[r2SCAN] ScAlO3(100) in C2/m, 10.6 Å film: electron affinity = 4.34 eV
[PBEsol] Al3NPAs in Imm2, Ge substituting for Al (site 1 of 3), 1 in 15: substitution energy = 1.33 eV
[LDA] graphite (C) in P63/mmc, neutral H interstitial, 36-atom cell (remark: doubtful: the moment doesn't fit the electron count, so bands are partly filled on this k-mesh): net spin moment of the cell = 0.688 μB, largest spin moment on one atom = 0.040 μB
[r2SCAN] tetragonal KHF2, Ca-on-K substitution, 1 in 8: substitution energy = 1.18 eV
[PBEsol] C15 TiCo2 in Fd-3m, neutral missing Ti atom, 24-atom cell: mean outward shift of the defect site's first shell of neighbours = -0.036 Å, largest shift of a host atom = 0.253 Å
[rev-vdW-DF2] W2Mo2Se5Te3 in P3m1: computed gap between filled and empty levels = 0.161 eV
[MACE-MPA-0 (machine-learned potential)] TiVMo6N8 in P-3m1: shear modulus (Hill average) = 172.7 GPa, Young's modulus (Hill average) = 449.8 GPa, highest zone-centre vibration of the computed cell = 608.1 cm⁻¹
[HSE06@PBE] InGaS2 in R3m, sheet, 2 layers (remark: doubtful): electron affinity = 3.99 eV
[r2SCAN] NaO in P-62m, neutral missing Na atom (site 2 of 2), 36-atom cell: computed widest gap near the Fermi level = 2.453 eV, computed gap between filled and empty levels = 0.000 eV
[PET-OMat-S (machine-learned potential)] IrNiSi2(010) in Pmc2_1, 6.0 Å film: surface energy = 2.56 J/m2
[LDA] antifluorite Li2Se: computed band gap = 2.74 eV
[PBE+D3(BJ)] HfZrSe3Te in Pm, In substituting for Zr, 1 in 4 (remark: doubtful): density of states within about 0.4 eV of the Fermi level = 0.199 states/eV per atom